Computed values

crystal; symmetry; system; method; remark; DOS within ~0.2 eV of E_F [states/eV per atom]
Hf3Au5; P4/mmm, no. 123; (110) face, 7.4 Å thick; LDA; -; 0.701
Sc4Ni5Zn; P4/mmm, no. 123; (110) face, 4.4 Å thick; r2SCAN; doubtful; 0.707
HfAs; Cmcm, no. 63; (001) face, 4.4 Å thick; r2SCAN; -; 0.384
Hf2PdGe2; P4/mbm, no. 127; -; LDA; -; 0.415
Pd4Al; P213; (001) surface, 9.9 Å film; MS-B86bl; -; 0.579
Ti3Nb2C4; C2/m, no. 12; (001) face, 19.6 Å thick; HISS; -; 0.308
Sr3Al2Ge2; Immm, no. 71; (010) face, 7.2 Å thick; PBEsol; -; 0.620
Ta2Ru5As; Pbam, no. 55; (100) face, 10.8 Å thick; r2SCAN; -; 0.612